First-principles data

DFT-r2SCAN run on Y2Rh5InGe2 (P4/mbm) finished: avg. Bader charge (Y) = 1.75 e, avg. Bader charge (Rh) = -0.80 e, avg. Bader charge (In) = 0.42 e, avg. Bader charge (Ge) = 0.04 e
r2SCAN+rVV10 run on (H3O)2ZrF6 (C2/c) finished: electron effective mass m* = 37.00 m_0
DFT-r2SCAN run on NaSrRuO4 (I4mm) finished: in-plane (ab) hole effective mass = 2.4 m_0, hole effective mass along [001] = 3.3 m_0
r2SCAN+rVV10 shifted to the HSE06 gap run on Tl2SrNpBr8 (P2/m) finished: calculated onset–gap separation (E_onset − E_gap) = 0.14 eV, direct absorption onset at α = 10 μm⁻¹ = 4.79 eV, α at 589 nm (direct transitions only) = 0.44 per μm, ideal PCE at 0.5 μm absorber thickness (direct transitions only) = 17.4 %
DFT-r2SCAN run on HfNiCu4 (F-43m) finished: Bader volume averaged over Hf sites = 13.3 Å3, Bader volume averaged over Ni sites = 14.2 Å3, Bader volume averaged over Cu sites = 12.3 Å3
r2SCAN shifted to the HSE06 gap run on wurtzite-derived Mg2SbN3 finished: long-wavelength refractive index = 2.19, electronic dielectric constant = 4.81, refractive index at 589 nm = 2.30, long-wavelength birefringence = 0.047, 589 nm birefringence = 0.075, direct absorption onset at α = 1 μm⁻¹ = 2.75 eV
DFT-r2SCAN run on Sc5Ti5Sn6 (Amm2) finished: Ti–Sn nearest-neighbor distance = 2.81 Å, Ti–Ti nearest-neighbor distance = 2.84 Å, Sc–Sn nearest-neighbor distance = 2.85 Å
DFT-r2SCAN run on RbGdF4 (P4/mmm) finished: average spin moment per Gd atom including induced moments = 7 μB
DFT-r2SCAN run on Bi6VO12 (R-3) finished: real permittivity ε′ at 633 nm = 11, imaginary part of the dielectric constant at a wavelength of 633 nm = 5.4
r2SCAN+rVV10 run on CsMgRhCl6 (P312) finished: energy spacing of the two uppermost valence bands = 0.02 eV
DFT-r2SCAN run on Cr2CoNi (Pmmm) finished: average spin moment per Co atom including induced moments = 1.21 μB
r2SCAN+rVV10 run on Ba6Bi3O (Cmc2_1) finished: 44 component of the elastic stiffness tensor in Voigt notation = 6.7 GPa, 55 component of the elastic stiffness tensor in Voigt notation = 7.3 GPa, 66 component of the elastic stiffness tensor in Voigt notation = 3.4 GPa
DFT-r2SCAN run on wurtzite-stannite Cu2HgGeS4 (Pmn2_1) finished: energy spacing of the two uppermost valence bands = 0.00 eV
DFT-r2SCAN run on Al(SO4)F (C2/c) finished: dE_g/dP = 90.1 meV/GPa, calculated volume deformation potential of the band gap aV = -8.27 eV, calculated direct band gap deformation potential ∂Eg,dir/∂ln V = -8.27 eV, inverse volume compressibility = 91.7 GPa
DFT-r2SCAN run on Ag6AuGa (P4/mmm) finished: volume per atom = 17.1 Å³/atom
DFT-r2SCAN run on Ca4ZrNb3N8 (R-3m) finished: optical reflectivity R at 450 nm = 31 %, optical reflectivity R at 550 nm = 26 %, optical reflectivity R at 633 nm = 15 %, optical reflectivity R at 650 nm = 13 %